crystal & space group & functional & calculated band gap [eV] \\
\hline
Mn$_2$OTe & Pmm2, #25 & GGA-PBEsol & 0.00 \\